With DFT (r2SCAN), we obtain for Y6CuAl5 in Cmmm an avg. Bader vol. (Y) of 17.6 Å^3, an avg. Bader vol. (Cu) of 24.2 Å^3 and an avg. Bader vol. (Al) of 29.6 Å^3. Calculations on Mn₂FeAlO₆ in P1 with r²SCAN+U yield a calculated minimum direct band gap of 0.45 eV. With DFT (r2SCAN), we obtain for α-SrCN₂ a hydrostatic pressure coefficient of the energy gap of 65.8 meV/GPa, a calculated dE_g/d ln V of -3.71 eV, a calculated a_V (lowest direct gap) of -5.00 eV and an incompressibility K of 56.4 GPa. Calculations on Na₃YF₇ in Cm with DFT (r2SCAN) yield an avg. Bader vol. (Na) of 8.2 Å^3, an avg. Bader vol. (Y) of 12.2 Å^3 and an avg. Bader vol. (F) of 16.1 Å^3.